First-principles data

At the N12-SX level, Mg4Hg3CdS2Se6 [Cm] (under uniaxial strain of +2% in the [010] direction, other dimensions fixed) shows a theoretical Eg of 1.10 eV.
According to revTPSS, Al4NiCoO8 [F-43m] (remark: not the ground state) has a DOS near EF (about ±0.4 eV) of 0.278 states/eV per atom, a degree of spin polarisation around EF of -100 % and a largest on-site spin moment of 2.566 μ_B.